a shorted capacitor of wurtzite Ga0.67Sc0.33N (0001) between Al-ended RuAl(001) electrodes (8 cation planes thick, ordered alloy with zigzag chains of the rarer cation, CsCl-type RuAl strained to fit the film, abrupt single-domain model, at the interface that the polarization points away from) was studied in r2SCAN+rVV10 (remark: not checked against measurements), where its areal density of contacts from the film's Sc to the electrode's Al equals 9.4 per nm², its shortest length of contacts from the film's Sc to the electrode's Al equals 2.97 Å and its mean length of contacts from the film's Sc to the electrode's Al equals 3.12 Å.